Simulation summary

Crystal, Symmetry, Theory, ΔE_f [eV per atom]
AlGe2Se, R-3m, r2SCAN+rVV10, -0.42